Computed values

A neutral W-on-Mo antisite defect in ordered W0.5Mo0.5N (P-6m2) (36-atom cell) was studied in r2SCAN meta-GGA, where its density of states within about 0.4 eV of the Fermi energy equals 0.535 states/eV per atom.
Within DFT (PBEsol), a (100) film of SnGeO4 (about 10 Å thick ({110} on the underlying tetragonal axes)) is found to have a cell length a of 3.061 Å, a b of 6.562 Å, an average nearest-neighbor distance of 1.913 Å and a z_max − z_min of the atomic positions of 9.148 Å.
Within PBE+D3(BJ), an isolated sheet of Bi2Sb4Se3Te6 (C2/m) (2 layers) is found to have an E_vac − E_CBM of 4.42 eV.
W replacing Ta in MoTaC2 (Imm2) (25% W) was studied in revPBE, where its density of states within about 0.4 eV of the Fermi energy equals 0.456 states/eV per atom.
A (001)-cut slab of ScN (scandium nitride) (about 14 Å thick) was studied in WC, where its E_vac − EF equals 3.62 eV.
Within DFT (PBE), the (010) surface of IrMoO5 (Amm2) (9.8 Å film) is found to have an E_vac − EF of 5.23 eV.
Within PBE+D3(BJ), Cl substituting for S (site 2 of 2) in 4H-SnS2 (P63mc) (25% Cl) is found to have a cell length a of 3.721 Å, a lattice constant c of 11.98 Å, a mean distance between the dopant and its 3 nearest neighbours of 2.828 Å and a lattice volume change on a per-atom basis of 6.048 %.
CoCuGa3 (P3m1) was studied in DFT (PBEsol), where its density of states within about 0.4 eV of the Fermi energy equals 0.342 states/eV per atom.